DFT results

Q: What does HSE06 give for Li2MgSiO4 in I-4?
A: The enthalpy of formation is -2.68 eV atom⁻¹.

Task: estimate the r2SCAN+rVV10 result for LiCsI2 in Cmc2_1, no. 36.
Answer: enthalpy of formation -1.58 eV atom⁻¹

Q: What does r2SCAN give for K5Na in P63/mmc?
A: The enthalpy of formation is 0.03 eV atom⁻¹.

Q: What does PBEsol give for Cd2Cs3I2Br5 in I4/mmm, no. 139?
A: The enthalpy of formation is -1.28 eV atom⁻¹.

Task: estimate the r2SCAN result for Al7LiSi2N10 in P2_1, no. 4.
Answer: enthalpy of formation -1.52 eV atom⁻¹

Q: What does PBEsol give for Al2PtLi in Fm-3m, no. 225?
A: The enthalpy of formation is -0.83 eV atom⁻¹.

Task: estimate the r2SCAN+rVV10 result for Ag2CdI4 in I-42m.
Answer: enthalpy of formation -0.44 eV atom⁻¹

Q: What does r2SCAN give for PbSCNCl in P-1, no. 2?
A: The enthalpy of formation is -0.38 eV atom⁻¹.

Q: What does r2SCAN give for SnAg7 in Fm-3m, no. 225?
A: The enthalpy of formation is 0.01 eV atom⁻¹.

Task: estimate the r2SCAN result for Bi2PbPd2 in I4/mmm, no. 139.
Answer: enthalpy of formation -0.17 eV atom⁻¹

Q: What does r2SCAN give for OsNaO2Cl2 in Amm2, no. 38?
A: The enthalpy of formation is -1.30 eV atom⁻¹.

Task: estimate the vdW-DF3-opt2 result for Sn2Ba2Te3 in P-3m1, no. 164.
Answer: enthalpy of formation -1.00 eV atom⁻¹

Q: What does r2SCAN+rVV10 give for Pb2LiSbTe4 in R-3m, no. 166?
A: The enthalpy of formation is -0.48 eV atom⁻¹.

Q: What does r2SCAN give for BiInPt2 in P-6m2, no. 187?
A: The enthalpy of formation is -0.46 eV atom⁻¹.

Q: What does optB86b-vdW give for Pt3Bi4Te2 in P31m?
A: The enthalpy of formation is -0.27 eV atom⁻¹.

When FeF2 (P42/mnm) is measured, the formation enthalpy is -711.3 kJ/mol (298 K).
Q: What does r2SCAN+U give for FeF2 in Pbca, no. 61?
A: The enthalpy of formation is -2.51 eV atom⁻¹.

Task: estimate the r2SCAN result for SrCd3O4 in Cmmm.
Answer: enthalpy of formation -1.67 eV atom⁻¹

Q: What does r2SCAN give for Ni3MgSr2N3 in Amm2, no. 38?
A: The enthalpy of formation is -0.53 eV atom⁻¹.

Task: estimate the r2SCAN result for BaNa2Sb4O8 in P-4, no. 81.
Answer: enthalpy of formation -1.71 eV atom⁻¹

Task: estimate the HSE06+D3 result for TlHS in Cmc2_1, no. 36.
Answer: enthalpy of formation -0.25 eV atom⁻¹

Task: estimate the r2SCAN+U result for Mn2CoCuO6 in P1, no. 1.
Answer: enthalpy of formation -1.54 eV atom⁻¹

Q: What does r2SCAN+rVV10 give for Bi2Ir2NbSc in I-42d, no. 122?
A: The enthalpy of formation is -0.58 eV atom⁻¹.

Q: What does r2SCAN+rVV10 give for Pt2Li3Na in P-6m2, no. 187?
A: The enthalpy of formation is -0.36 eV atom⁻¹.

Q: What does r2SCAN give for BiAgP2S6 in P2_1, no. 4?
A: The enthalpy of formation is -0.33 eV atom⁻¹.